crystal, space group, case, expt., method, calculated minimum direct band gap [eV]
Pb2ZrTiO6, "Pmm2, orthorhombic", -0.75% biaxial strain in the (001) plane, -, PBE0, 4.344
In4Se5S3, "Cm, monoclinic", Cm order with 33% unlike pairs, -, r2SCAN+D3(BJ), 0.554
RbGaHf2O6, "P4/mmm, tetragonal", +4.5% biaxial strain in the (110) plane, -, HSE06@PBE, 3.336
defect chalcopyrite HgGa2Te4, I-4, -, -, PBE0@PBE, 1.973
M-Nb2O5, I4/mmm, -, "Nb2O5 (orthorhombic, Pbam): band gap = 3.5 eV", HSE06, 3.457
Rb2GeSb2, Ibam, on the lattice of Rb2SnSb2, -, r²SCAN, 0.766
InGeS3, "C2/m, monoclinic", at 0.5 GPa, -, r2SCAN+D3(BJ), 1.233
Na3TeF, "Pm-3m, cubic", +1.5% biaxial strain in the (001) plane, -, LMBJ, 4.667